DFT results

Task: estimate the r²SCAN+rVV10 result for K3Ag2Cl6 (I4/mmm).
Answer: interband imaginary permittivity ε″ at 3 eV 0.01 and interband imaginary permittivity ε″ at 5 eV 1.2

Q: What does r²SCAN+rVV10 give for Sr4Sn2Bi5 (P2/m, No. 10)?
A: The interband imaginary permittivity ε″ at 3 eV is 8.5 and the interband imaginary permittivity ε″ at 5 eV is 5.6.

Task: estimate the r²SCAN+rVV10 result for CoTe2 (P-3m1, No. 164).
Answer: interband imaginary permittivity ε″ at 0.5 eV 21, interband imaginary permittivity ε″ at 0.75 eV 25, interband imaginary permittivity ε″ at 1 eV 28, interband imaginary permittivity ε″ at 1.25 eV 24, interband imaginary permittivity ε″ at 1.5 eV 16 and interband imaginary permittivity ε″ at 2 eV 21

Task: estimate the r²SCAN result for ordered Mo3Ge0.75Si0.25 (Pmmm, No. 47).
Answer: interband imaginary permittivity ε″ at 0.5 eV 81, interband imaginary permittivity ε″ at 0.75 eV 38, interband imaginary permittivity ε″ at 1 eV 36, interband imaginary permittivity ε″ at 1.25 eV 26, interband imaginary permittivity ε″ at 1.5 eV 26 and interband imaginary permittivity ε″ at 2 eV 32

Q: What does r²SCAN give for Ca2NiAu3Ga4 (P-4m2)?
A: The interband imaginary permittivity ε″ at 0.5 eV is 86, the interband imaginary permittivity ε″ at 0.75 eV is 67, the interband imaginary permittivity ε″ at 1 eV is 36, the interband imaginary permittivity ε″ at 1.25 eV is 22, the interband imaginary permittivity ε″ at 1.5 eV is 19 and the interband imaginary permittivity ε″ at 2 eV is 14.

Task: estimate the r²SCAN result for NiAgZn6 (P4/mmm, No. 123).
Answer: interband imaginary permittivity ε″ at 0.5 eV 119, interband imaginary permittivity ε″ at 0.75 eV 24, interband imaginary permittivity ε″ at 1 eV 9.1, interband imaginary permittivity ε″ at 1.25 eV 8.1, interband imaginary permittivity ε″ at 1.5 eV 20 and interband imaginary permittivity ε″ at 2 eV 20

Task: estimate the r²SCAN result for YAg2Ge2 (I4/mmm).
Answer: interband imaginary permittivity ε″ at 3 eV 12 and interband imaginary permittivity ε″ at 5 eV 8.8

Task: estimate the r²SCAN result for CaRh3Ge2 (P6/mmm, No. 191).
Answer: interband imaginary permittivity ε″ at 0.5 eV 20, interband imaginary permittivity ε″ at 0.75 eV 14, interband imaginary permittivity ε″ at 1 eV 14, interband imaginary permittivity ε″ at 1.25 eV 25, interband imaginary permittivity ε″ at 1.5 eV 22 and interband imaginary permittivity ε″ at 2 eV 19

Task: estimate the r²SCAN result for MgAu4Al3 (I4/mmm, No. 139).
Answer: interband imaginary permittivity ε″ at 3 eV 5.4 and interband imaginary permittivity ε″ at 5 eV 2.6

Task: estimate the r²SCAN result for Ti3W3B4 (Amm2).
Answer: interband imaginary permittivity ε″ at 0.5 eV 51, interband imaginary permittivity ε″ at 0.75 eV 27, interband imaginary permittivity ε″ at 1 eV 27, interband imaginary permittivity ε″ at 1.25 eV 31, interband imaginary permittivity ε″ at 1.5 eV 27 and interband imaginary permittivity ε″ at 2 eV 25

Q: What does r²SCAN give for ScAsTe (P4/nmm, No. 129)?
A: The interband imaginary permittivity ε″ at 0.5 eV is 40, the interband imaginary permittivity ε″ at 0.75 eV is 21, the interband imaginary permittivity ε″ at 1 eV is 16, the interband imaginary permittivity ε″ at 1.25 eV is 17, the interband imaginary permittivity ε″ at 1.5 eV is 9.0 and the interband imaginary permittivity ε″ at 2 eV is 15.

Q: What does r²SCAN give for La2Rh2Zn (C2/c, No. 15)?
A: The interband imaginary permittivity ε″ at 3 eV is 17 and the interband imaginary permittivity ε″ at 5 eV is 7.6.

Task: estimate the r²SCAN result for CaZr4Pd5 (P4/mmm).
Answer: interband imaginary permittivity ε″ at 0.5 eV 103, interband imaginary permittivity ε″ at 0.75 eV 66, interband imaginary permittivity ε″ at 1 eV 38, interband imaginary permittivity ε″ at 1.25 eV 21, interband imaginary permittivity ε″ at 1.5 eV 15 and interband imaginary permittivity ε″ at 2 eV 9.0

Task: estimate the r²SCAN+U+rVV10 result for InVF2 (R-3m).
Answer: interband imaginary permittivity ε″ at 3 eV 2.2 and interband imaginary permittivity ε″ at 5 eV 0.74

Task: estimate the r²SCAN result for MgAg3Zn2 (P4/mmm, No. 123).
Answer: interband imaginary permittivity ε″ at 0.5 eV 76, interband imaginary permittivity ε″ at 0.75 eV 24, interband imaginary permittivity ε″ at 1 eV 9.0, interband imaginary permittivity ε″ at 1.25 eV 4.4, interband imaginary permittivity ε″ at 1.5 eV 3.3 and interband imaginary permittivity ε″ at 2 eV 4.9

Task: estimate the r²SCAN result for HfAuZn2 (F-43m, No. 216).
Answer: interband imaginary permittivity ε″ at 0.5 eV 0.11, interband imaginary permittivity ε″ at 0.75 eV 2.1, interband imaginary permittivity ε″ at 1 eV 17, interband imaginary permittivity ε″ at 1.25 eV 22, interband imaginary permittivity ε″ at 1.5 eV 28 and interband imaginary permittivity ε″ at 2 eV 16